{"compound": "hexagonal Ag-Cu compound AgCu₇", "space_group": "P-6m2", "system": "6 GPa", "method": "vdW-DF", "calculated band gap [eV]": 0.00}